Task: estimate the r²SCAN+rVV10 result for RbNaO (P4/nmm).
Answer: density 3.96 g/cm³, energy above competing phases -17 meV/atom and cohesive energy 2.88 eV/atom

Q: What does G0W0 with spin-orbit coupling give for GaP?
A: The theoretical band gap is 2.39 eV.
Measurements on it find a band gap of 2.3 eV (zinc-blende, indirect).

Q: What does r²SCAN+rVV10 give for Rb₂IrTlH₆ (No. 225)?
A: The density is 6.43 g/cm³, the energy above competing phases is 29 meV/atom and the cohesive energy is 2.87 eV/atom.

Task: estimate the r²SCAN+rVV10 result for cotunnite-type SnCl2 (Pnma).
Answer: density 3.90 g/cm³, energy above competing phases 6 meV/atom and cohesive energy 3.24 eV/atom
Experimentally, it has a density of 3.95 g/cm³ (orthorhombic, 298 K) and a cohesive energy of 207.9 kcal/mol (atomization energy from thermochemical data).

Task: estimate the r²SCAN result for Dy₂Pt₄Ga₃ (No. 166).
Answer: density 13.43 g/cm³, energy above competing phases 179 meV/atom and states at Fermi level 0.30 per eV per atom

Q: What does PBE give for ThRuH3 (Pm-3m)?
A: The formation energy is -0.33 eV/atom.

Task: estimate the HSE06 result for Tl₃SbO₃ (No. 160).
Answer: formation energy -0.74 eV/atom

Q: What does HSE06 give for ScF₃ (No. 165)?
A: The theoretical band gap is 7.63 eV.